Calculated properties

Within r²SCAN, the (101) face of Nb$_5$SiSb$_2$ (I4/mcm) is found to have a work function of 4.2 eV.

Within r2SCAN+rVV10, the (110) surface of antiperovskite La3InN (Pm-3m) is found to have a work function of 2.4 eV.

The (100) face of palladium phosphide Pd$_6$P (I4/mmm) was studied in r²SCAN, where its work function equals 4.8 eV.

Within PBE, the (001) face of yttrium zirconium arsenide YZrAs (P4/nmm) is found to have a work function of 2.6 eV.

Within r²SCAN, the (10$\bar{1}$1) face of Ba$_2$Rh$_3$In intermetallic (R$\bar{3}$m) is found to have a work function of 2.2 eV.

The (111) face of Zr$_2$Ni intermetallic (Cmcm) (NM calculation) was studied in r²SCAN, where its work function equals 3.9 eV.

Within r²SCAN, the (0001) face of Cs$_2$Pd$_3$Hg$_4$Tl intermetallic (R$\bar{3}$m) is found to have a work function of 1.2 eV.

The (110) face of SrPtBe intermetallic (P2$_1$3) was studied in r2SCAN+rVV10, where its work function equals 2.2 eV.

The (100) face of LiRhBi intermetallic (Pnma) was studied in r2SCAN+rVV10, where its work function equals 3.3 eV.

Within r2SCAN+rVV10, the (0001) face of Cu$_2$Sn intermetallic (P6$_3$/mmc) is found to have a work function of 4.3 eV.

Within r²SCAN, the (011) face of ZrAsS (Immm) is found to have a work function of 5.0 eV.

The (211) face of rhodium platinum germanide RhPtGe (Pnma) was studied in r²SCAN, where its work function equals 4.8 eV.

Within r²SCAN, the (110) face of YNi intermetallic (Pm$\bar{3}$m) (NM calculation) is found to have a work function of 3.2 eV.

Within r2SCAN+rVV10, the (0001) face of KLaPt$_4$ intermetallic (R$\bar{3}$m) is found to have a work function of 2.4 eV.

Within PBE, the (10$\bar{1}$0) face of PdCu$_2$ intermetallic (P$\bar{3}$m1) is found to have a work function of 4.7 eV.

The (103) surface of RbPd2P2 (I4/mmm) was studied in r²SCAN, where its work function equals 4.0 eV.